At the PET-MAD-S 1.6 (machine-learned potential) level, AlRuN2 (space group R-3m, #166) shows a B0 of 277 GPa.

At the PET-MAD-S 1.6 (machine-learned potential) level, K2ZnSiSe4 (space group I-4, #82) shows a B0 of 28 GPa.

According to PBEsol, GaAl2As3 (space group P3m1) has a B0 of 72 GPa.

Measurements on Si (Fd-3m) find a bulk modulus of 99 GPa (experimental reference value). At the PBEsol level, hexagonal diamond Si shows a B0 of 93 GPa.

As measured, Cu (Fm-3m) has a bulk modulus of 137 GPa (fcc, 298 K). At the r²SCAN level, fcc Cu shows a B0 of 163 GPa.

In experiments on Pt (Fm-3m), the bulk modulus is 278 GPa (compressibility). According to PBE, fcc Pt has a B0 of 246 GPa.

According to vdW-DF-cx, HfWN2 (space group P-6m2, #187) has a B0 of 313 GPa.

According to MACE-MPA-0 (machine-learned potential), PrMn2Ge2C (space group P4/mmm, #123) has a B0 of 119 GPa.

At the vdW-DF level, Rb2PtH6 (space group Fm-3m, #225) shows a B0 of 14 GPa.

In experiments on SiC (F-43m), the bulk modulus is 224 GPa (β (cubic)). At the PBEsol level, 3C-SiC (space group F-43m) shows a B0 of 222 GPa.

At the PBEsol level, CsSnBr3 (space group Pm-3m, #221) (lattice fixed to that of CsSnI3) shows a B0 of 8 GPa.

At the PET-MAD-S 1.6+D3(BJ) (machine-learned potential) level, GeSi3O8 (space group P2/m, #10) shows a B0 of 284 GPa.

At the SevenNet-0 (machine-learned potential) level, TaNb3O8 (space group Cmmm) shows a B0 of 218 GPa.

At the PET-MAD-S 1.6+D3(BJ) (machine-learned potential) level, InGaAs2 (space group Amm2, #38) shows a B0 of 60 GPa.

At the PBE level, YGaN2 (space group P-4m2, #115) shows a B0 of 125 GPa.

According to GFN1-xTB (tight binding), In3P2As (space group C222, #21) has a B0 of 62 GPa.

According to PET-OMat-S (machine-learned potential), Ru2IrNi (space group P3m1, #156) has a B0 of 273 GPa.

According to SevenNet-l3i5 (machine-learned potential), RuIr2NbO8 (space group Imm2) has a B0 of 234 GPa.

Experimentally, Pd (Fm-3m) has a bulk modulus of 189 GPa (isothermal). At the PBEsol level, Pd (space group Fm-3m, #225) shows a B0 of 205 GPa.

According to SevenNet-0 (machine-learned potential), Cs2CaV4O12 (space group P4/mmm, #123) has a B0 of 44 GPa.

In experiments on HfC (Fm-3m), the bulk modulus is 241 GPa (298 K). According to LDA, NaCl-type HfC has a B0 of 271 GPa.

As measured, unstrained LiBr (rocksalt, Fm-3m) has a bulk modulus of 23.56 GPa (298 K, isothermal, from compiled elastic constants). At the PET-MAD-S 1.6 (machine-learned potential) level, LiBr (space group Fm-3m, #225) (lattice fixed to that of LiCl) shows a B0 of 63 GPa.

At the MACE-MPA-0 (machine-learned potential) level, Ni2AuAg (space group P2/m, #10) shows a B0 of 138 GPa.

According to SevenNet-l3i5+D3(BJ) (machine-learned potential), In3ScO6 (space group R3) has a B0 of 163 GPa.